Calculated properties

Within B3LYP-D4/C-PCM, aqueous [B(OH)F2-F]⁻ (before any attack on the bond shown by the dash) is found to have an interatomic distance r(B-F) for the bond to the departing group of 1.420 Å.